DFT results

Within r2SCAN+rVV10, a surface O atom (bonded to 3 Hf, and to Hf of the adsorbate; 1.5 Å below the adsorbate-free surface's top heavy atom) beside the adsorbed product of the step O-HfCl3* + H2O → O-HfCl2(OH)* + HCl (earlier: HfCl4 binds at O-H and loses Cl as HCl) on HfO2(-111) (monoclinic, hydroxylated, 2.3 terminal OH nm⁻² + 2.3 bridging OH nm⁻²) (coverage 0.76 per nm²) (remark: the product may have lower forms) is found to have a smallest bond length d(O–Hf) of 2.13 Å, a max. O-Hf bond distance of 2.24 Å and a substrate–adsorbate bond distance d(O–Hf) of 2.26 Å.